DFT results

crystal & case & theory & remark & energy released on binding a free H atom when EF lies at the top of the GaN valence band [eV] \\
\hline
Fe on Ga's site with added H near the interface of Si3N4 on the polar faces of GaN & distance from interface 1 3.2 Å, within GaN, (0001) Ga-face in contact with Si3N4 & DFT (r2SCAN) & one site in one model; not checked against measurements & 3.13 \\